an NbOI2-type monolayer of NbOI2, at +2% strain along the metal-oxygen chain axis with the other axis held, uniform polarization reversal at fixed lattice, s is the path length over all atoms; r2SCAN+rVV10 (remark: not checked against measurements); energy relative to the start at s = 0.06 Å 6.9 meV per 8-atom cell; energy relative to the start at s = 0.12 Å 38.9 meV per 8-atom cell; energy relative to the start at s = 0.2 Å 70.6 meV per 8-atom cell; energy relative to the start at s = 0.3 Å 26.0 meV per 8-atom cell; energy relative to the start at s = 0.38 Å 10.5 meV per 8-atom cell
an NbOI2-type monolayer of NbOBr2, at +1% biaxial strain, uniform polarization reversal at fixed lattice, s is the path length over all atoms; r2SCAN+rVV10 (remark: not checked against measurements); energy relative to the start at s = 0.06 Å 4.9 meV per 8-atom cell; energy relative to the start at s = 0.11 Å 24.2 meV per 8-atom cell; energy relative to the start at s = 0.17 Å 39.7 meV per 8-atom cell; energy relative to the start at s = 0.25 Å 18.1 meV per 8-atom cell; energy relative to the start at s = 0.32 Å 10.4 meV per 8-atom cell